Calculated properties

formula, symmetry, system, functional, valence band maximum below the vacuum level [eV], measured
tetragonal Cd1 K2 S4 Sn1(100) surface, I-4, slab thickness = 10.9 Å, DFT-r2SCAN, 6.04, -
orthorhombic B2 N1 P1(100) surface, Pmn2_1, slab thickness = 4.3 Å, HISS, 6.85, -
Rb2CrCl4, I4/mmm, "(100) surface, 9.9 Å film", HSE12s, 4.11, -
R-Nb2O5, C2/m, "(010) surface, 9.6 Å film", N12, 6.26, Nb2O5 (phase not stated): ionisation energy = 7.79 eV
monoclinic Cd1 Li1 Rb1 S2(010) surface, C2/m, slab thickness = 6.3 Å, HISS, 5.22, -
orthorhombic Be1 S2 Zn1(100) surface, Pna2_1, slab thickness = 6.2 Å, WC, 6.35, -
orthorhombic ordered Mg0.5Cd0.5Te(110) surface, Pmc2_1, slab thickness = 4.0 Å, BLYP+D3(BJ), 5.24, -
orthorhombic ordered Cd0.6Zn0.4Se0.4Te0.6(100) surface, Imm2, slab thickness = 6.5 Å, PBEsol+D3(BJ), 5.23, -